DFT results

| compound | space group | case | theory | remark | total magnetization of the cell [μB] | largest local spin magnetic moment μ_spin [μB] |
|---|---|---|---|---|---|---|
| ScAlN2 | P4/mmm | neutral N interstitial, 32-atom cell | GGA-PBEsol | doubtful: the moment doesn't fit the electron count, so bands are partly filled on this k-mesh | 0.886 | 0.117 |